DFT results

optB88-vdW predicts that BGaMn in Cmmm has a DOS near EF (about ±0.2 eV) of 0.452 states/eV per atom.